{"formula": "Mg2ZnBN3", "sg": "No. 194", "case": "point defect v_N^0 (5-fold site), 42-atom supercell, referenced to the pure elements", "xc": "MACE-MPA-0 (machine-learned potential)", "defect formation enthalpy ΔHf [eV]": 2.26}
{"formula": "Sc2CuGa2", "sg": "No. 127", "xc": "DFT (LDA)", "density of states within about 0.2 eV of the Fermi energy [states/eV per atom]": 0.675}
{"formula": "δ-Al3Ni2", "case": "point defect Mo_Al (6-fold site), 1 out of 18", "xc": "SevenNet-l3i5 (machine-learned potential)", "substitution energy [eV]": 2.05}
{"formula": "WRu2(001) slab", "sg": "No. 141", "case": "11.7 Å thick film", "xc": "DFT-r2SCAN", "surface energy per unit area [J m⁻²]": 3.45}
{"formula": "Rb2TeO2F4(101) slab", "sg": "No. 87", "case": "5.1 Å thick film", "xc": "HISS+SOC", "conduction band minimum below the vacuum level [eV]": 1.68}
{"formula": "ordered Mg0.25Cd0.75Te", "sg": "No. 38", "case": "point defect As_Te (next to 2 Cd and 2 Mg), 1 out of 16", "xc": "DFT-HSE06", "computed maximum gap around the Fermi energy [eV]": 1.773, "computed energy of the lowest unoccupied state relative to the highest occupied state [eV]": 0.000}
{"formula": "CaBi2O6", "sg": "No. 162", "case": "point defect v_O^0, 27-site supercell", "xc": "GW (G0W0@r2SCAN)", "computed maximum gap around the Fermi energy [eV]": 2.378, "computed energy of the lowest unoccupied state relative to the highest occupied state [eV]": 2.378}
{"formula": "Cs2PbSbH(010) slab", "sg": "No. 11", "case": "9.3 Å thick film", "xc": "DFT-r2SCAN", "surface energy per unit area [J m⁻²]": 0.30}
{"formula": "TaNb3W2C3", "sg": "No. 156", "case": "point defect W_Ta^0, 36-site supercell", "xc": "r2SCAN+SOC", "density of states within about 0.4 eV of the Fermi energy [states/eV per atom]": 0.368}
{"formula": "Ag3ICl2Br6", "sg": "C2/m", "xc": "HISS+SOC", "computed E_gap [eV]": 1.67}
{"formula": "Ni6SnTeSe", "sg": "No. 107", "xc": "DFT-r2SCAN", "E_form [eV atom⁻¹]": -0.19}
{"formula": "Fe3SnC", "sg": "No. 221", "case": "point defect In_Sn, 1 out of 8", "xc": "DFT-PBEsol", "remark": "doubtful", "total magnetic moment per cell [Bohr magnetons]": 0.937}